DFT results

Within rev-vdW-DF2 on r2SCAN+rVV10 geometries, one N2 molecule in non-crystalline Ta$_2$O$_5$ (lowest-energy interstitial site of one cell, centre 2.46 Å from the nearest pristine host atom, shortest contact with the host N···O 2.53 Å) (remark: not checked against measurements; a learned potential made the glass) is found to have a solution energy (relative to the free gas, negative if bound) of 0.38 eV. The reaction MoF6 → MoF5* + F* on W(110), with half a layer of O in threefold hollows (2×1) (1.13 nm² cell, gas at 10 Pa) was studied in transition-state theory on optB88-vdW//r2SCAN+rVV10 (remark: r2SCAN+rVV10 missed its lab check on sticking probabilities; other bonds change too), where its log10 of the rate constant of the reverse reaction in s⁻¹ at 250 °C equals 11.3. Within ωB97M-V//r2SCAN+rVV10 with a CCSD(T) cluster correction, the reaction O-H* + SiH2(NEt2)2 → O-SiH2(NEt2)* + HNEt2 (first ligand exchange) on α-cristobalite SiO2(101) with 4.9 single silanols per nm² (1.63 nm² cell) (remark: r2SCAN+rVV10 missed its lab check on barriers) is found to have a transition-state energy relative to the adsorbed state of 0.28 eV, a transition-state energy relative to the separated reactants of -0.76 eV, a ΔE‡_rev (adsorbed products) of 0.72 eV and an overall barrier height, largest energy difference between any state and a later, higher one, counting desorption of 0.45 eV. The reaction O(g) → O(surface) on NiAl(110) slab, initially bare, with O surface coverage of 13.0 atoms per square nanometre (0.92 nm² slab cell) was studied in RPBE//r2SCAN+rVV10 (remark: r2SCAN+rVV10 missed its lab check; a rebuilt layer, which a real surface needn't reach; r2SCAN+rVV10's magnetism here may be an artefact), where its mean reaction energy between zero coverage and this coverage equals -6.30 eV. Within ωB97M-V/SMD//B3LYP-D4, the aqueous cleavage of the Ge-Ge bond of GeHF2-GeH3 (a cluster model of germanium) by F⁻ (3 further explicit waters, etchant at 1 mol/L, associative path) (remark: this method missed its lab check; B3LYP-D4 and ωB97M-V disagree, so the saddle may be misplaced; ωB97M-V's barriers for Ge and SiGe are far above those from measured etch rates) is found to have a gas-phase electronic contribution to ΔG‡ at 25 °C of 21.9 kJ mol⁻¹, a continuum solvation term of the activation Gibbs energy ΔG‡ at 25 °C of 40.6 kJ mol⁻¹, a zero-point correction to the Gibbs free energy barrier at 25 °C of 6.0 kJ mol⁻¹, a thermal enthalpy term in the activation free energy at 25 °C of -1.8 kJ mol⁻¹ and a −TΔS‡ at 25 °C of 58.9 kJ mol⁻¹. wurtzite AlN with B on 16.7% of the cation sites ((0001) film at +1% biaxial strain, one quasi-random Al40B8N48 cell, lowest unconstrained path found for polarization reversal in 48 formula units) was studied in HSE06 on r2SCAN+rVV10 geometries, where its theoretical bandgap (at the transition state) equals 5.01 eV. An O atom (bonded to 3 In and 1 Ga at 1.84 to 2.31 Å) in InGaZnO$_4$ quenched into the amorphous state at 3 K ps⁻¹ (undefected host, quenched structure no. 8) was studied in DFT-r2SCAN (remark: such values missed their lab check; a learned potential made the glass), where its nuclear quadrupole coupling constant C_Q of ¹⁷O equals 2.31 MHz and its η$_Q$ equals 0.64. Within scalar-relativistic PBE0, an isolated pair of neutral Zr and Ru atoms (lowest electronic state found, relative to the separate atoms) (remark: not checked against measurements) is found to have an interaction energy at a separation of 1.3 Å of 33.03 eV, an interaction energy at a separation of 1.4 Å of 16.51 eV, an interaction energy at a separation of 1.5 Å of 6.477 eV, an interaction energy at a separation of 1.6 Å of 0.575 eV, an interaction energy at a separation of 1.8 Å of -4.391 eV and an interaction energy at a separation of 2 Å of -5.095 eV.